DFT results

Task: estimate the r²SCAN on HSE06 geometries result for the (O<sub>i</sub> + Si<sub>In</sub>) complex in cubic In<sub>2</sub>O<sub>3</sub> (charge +2, spin 1/2, on the In site with 6 O at a mean 2.19 Å, about C1 symmetry).
Answer: N↑ − N↓ summed over all In atoms 0.00 electrons, N↑ − N↓ summed over all O atoms 1.01 electrons and N↑ − N↓ summed over all Si atoms -0.01 electrons